DFT results

We ran LAK + Landauer transport on F at the Σ3 [1-10] symmetric tilt grain boundary with (111) boundary plane in bcc Mo (interstitial, 5.82 solute atoms per nm²) (remark: the same calculation in r2SCAN missed its lab check on pure metals' clean boundaries; may not be converged) and found that its ΔRA relative to the clean boundary is 0.228 fΩ m², its AR is 1.03 fΩ m², its average reflection probability R is 54.6 % and its Landauer conductance per unit area is 0.5277 ×10¹⁵ S/m².
We ran PBEsol + Landauer transport on interstitial-site O at the 77° asymmetric boundary joining (9 -5 -4 -3) and (-3 8 -5 -7) grain surfaces in Ru (hcp) (site ranked 47 of 116 from the most stable by a learned potential, 1.09 solute atoms per nm²) (remark: the same calculation in r2SCAN missed its lab check on pure metals' clean boundaries) and found that its ΔRA relative to the clean boundary is 0.087 fΩ m², its AR is 0.794 fΩ m², its ⟨R⟩ for electrons impinging from the (9 -5 -4 -3) grain is 54.0 %, its ⟨R⟩ for electrons impinging from the (-3 8 -5 -7) grain is 57.4 % and its Landauer conductance per unit area is 0.7019 ×10¹⁵ S/m².
We ran LAK + Landauer transport on the H impurity in a Σ7 [-111](321) symmetric tilt boundary of FCC Cu (interstitial, 4.18 solute atoms per nm²) (remark: the same calculation in r2SCAN missed its lab check on pure metals' clean boundaries; may not be converged) and found that its ΔRA relative to the clean boundary is 0.116 fΩ m², its AR is 0.278 fΩ m², its average reflection probability R is 24.1 % and its Landauer conductance per unit area is 0.8681 ×10¹⁵ S/m².
When the Cl-substituted Σ5 (210)[001] STGB (Ni site) of CsCl-type NiAl (5.45 solute atoms per nm²) is calculated with LAK + Landauer transport (remark: the same calculation in r2SCAN missed its lab check on pure metals' clean boundaries; the solute changed the boundary's structure; may not be converged), the ΔRA relative to the clean boundary is 1.28 fΩ m², the AR is 2.13 fΩ m², the average reflection probability R is 68.4 % and the Landauer conductance per unit area is 0.3206 ×10¹⁵ S/m².